{"formula": "tetragonal LaBiCu2O2Se2", "sg": "P4mm", "case": "Se-site vacancy, crystallographic site 1a located at 0, 0, 0.48", "xc": "DFT-HSE06", "remark": "further charges may be stable", "transition level (2+/0) above Ev [eV]": 0.70, "transition level (2+/0) below Ec [eV]": 0.31}
{"formula": "RbNaS", "sg": "P4/nmm", "case": "Sm on Na's site", "xc": "DD-RSH-CAM", "remark": "further charges may be stable; 4f levels left out", "double donor level (2+/+) above Ev [eV]": 3.87, "double donor level (2+/+) below Ec [eV]": 0.89}
{"formula": "β-Ga2O3", "case": "O-site vacancy adjacent to Ga-site Al", "xc": "DFT-r2SCAN", "remark": "Al_Ga–v_O(+2) has rearranged away from the named sites", "transition level (2+/0) above Ev [eV]": 1.89}
{"formula": "monoclinic V2O5", "sg": "C2/m", "case": "vanadium-site Nb", "xc": "r2SCAN+rVV10 with HSE06 band edges", "transition level (2+/0) above Ev [eV]": 0.74, "transition level (2+/0) below Ec [eV]": 2.40}
{"formula": "monoclinic CaV2O6", "sg": "C2/m", "case": "native vanadium interstitial", "xc": "r2SCAN with HSE06 band edges", "transition level (4+/3+) above Ev [eV]": 1.45, "transition level (4+/3+) below Ec [eV]": 3.06, "donor level (+/0) above Ev [eV]": 3.28, "donor level (+/0) below Ec [eV]": 1.23, "acceptor level (0/-) above Ev [eV]": 3.55, "acceptor level (0/-) below Ec [eV]": 0.95}
{"formula": "monoclinic ZrO2", "sg": "P21/c", "case": "Zr-site Co", "xc": "DFT-HSE06", "transition level (2+/-) above Ev [eV]": 0.83, "transition level (2+/-) below Ec [eV]": 4.37, "double acceptor level (-/2-) above Ev [eV]": 1.93, "double acceptor level (-/2-) below Ec [eV]": 3.28}
{"formula": "Mg4TiN4", "sg": "P-1", "case": "Mg vacancy, site 2i at 0.24 0.98 0.09", "xc": "r2SCAN with HSE06 band edges", "double acceptor level (-/2-) above Ev [eV]": 1.14, "double acceptor level (-/2-) below Ec [eV]": 1.65}
{"formula": "InGaZnO4", "sg": "P2/m", "case": "Hf on In's site next to a vacancy of Ga, an ordered alloy", "xc": "DFT-r2SCAN", "remark": "Hf_In–v_Ga(+3) can rearrange into a lower defect; the host may rearrange around Hf_In–v_Ga(+3); Hf_In–v_Ga(+2) can rearrange into a lower defect; the host may rearrange around Hf_In–v_Ga(+2); Hf_In–v_Ga can rearrange into a lower defect", "triple donor level (3+/2+) above Ev [eV]": -0.30}
{"formula": "pabstite (BaSnSi3O9)", "case": "Ba-site vacancy", "xc": "DD-RSH-CAM", "remark": "further charges may be stable", "double acceptor level (-/2-) above Ev [eV]": 3.01, "double acceptor level (-/2-) below Ec [eV]": 5.31}
{"formula": "orthorhombic Sr2Al2O5", "sg": "Ima2", "case": "O-site vacancy, direct coordinates 0.01 0.75 0.25, Wyckoff symbol 8c", "xc": "DFT-HSE06", "remark": "further charges may be stable", "double donor level (2+/+) above Ev [eV]": 3.04, "double donor level (2+/+) below Ec [eV]": 1.53, "donor level (+/0) above Ev [eV]": 3.68, "donor level (+/0) below Ec [eV]": 0.89}
{"formula": "zinc blende GaN", "sg": "F-43m", "case": "N-site O", "xc": "DFT-HSE06", "donor level (+/0) above Ev [eV]": 2.98, "donor level (+/0) below Ec [eV]": 0.03, "measured": "GaN (P63mc): defect level below the conduction band = 0.03 eV (for O, donor)"}
{"formula": "tetragonal AgIn3P2Se2", "sg": "P-4m2", "case": "P-site C", "xc": "DFT-HSE06", "acceptor level (0/-) above Ev [eV]": 0.07, "acceptor level (0/-) below Ec [eV]": 0.88}